DFT results

crystal  case  theory  Hirshfeld charge on the Ti atom [e]  least positive Hirshfeld charge on one Cl atom [e]  most positive Hirshfeld charge on one Cl atom [e]  Hirshfeld charge on the hexafluoroacetylacetonato ligand [e]  Hirshfeld spin population on the Ti atom  lowest Hirshfeld spin population on one Cl atom
gaseous TiCl3(hfac)⁺  doublet, cation of: trichloro(hexafluoroacetylacetonato)titanium  ωB97X-D3(BJ)  0.55  0.02  0.10  0.23  0.00  0.00